DFT results

compound, symmetry, case, method, remark, base-10 logarithm of the solid solubility of chlorine at 100 °C in atoms per matrix atom, base-10 logarithm of the solid solubility of chlorine at 400 °C in atoms per matrix atom, base-10 logarithm of the solid solubility of chlorine at 800 °C in atoms per matrix atom
Ni3Al, "Pm-3m, #221", "Cl_i center, in 1 bar HCl + 1 bar H2, provided no compound precipitates", r2SCAN+rVV10 on rescaled r2SCAN geometries, "not checked against measurements; run without spin, though r2SCAN would give the crystal moments; the small cell strains the interstitial, raising its energy", -72.4, -42.4, -28.3
AuAl2, "Fm-3m, #225", "Cl_i center, 1 bar Cl2 atmosphere, in the absence of compound formation", PBEsol on rescaled r2SCAN geometries, not checked against measurements, -33.3, -19.9, -13.6
Ru, "P6_3/mmc, #194", "Cl_i center, 1 bar Cl2 atmosphere, in the absence of compound formation", PBEsol on rescaled r2SCAN geometries, "not checked against measurements; the small cell strains the interstitial, raising its energy", -95.2, -55.1, -36.4
TaC, Fm-3m, "interstitial Cl, Cl takes a site of C and pushes that atom out, under 1 bar each of HCl and H2, if no compound forms", PBEsol on rescaled r2SCAN geometries, "not checked against measurements; the small cell strains the interstitial, raising its energy", -128.5, -73.2, -47.5